Simulation summary

* OsNaKBr6 in P-31c: r2SCAN+rVV10 largest spin moment within a sphere 1.27 μB
* Fe2RhGe in F-43m: r2SCAN+SOC spin magnetisation 1.28 T